Calculated properties

At the r²SCAN+D3(BJ) level, trigonal VReSTe3 in P3m1, trigonal (at 2 GPa) shows a volume of 21.6 Å³ per atom. According to DFT (PBEsol), VLiI2F in P2/m has a volume of 23.4 Å³ per atom.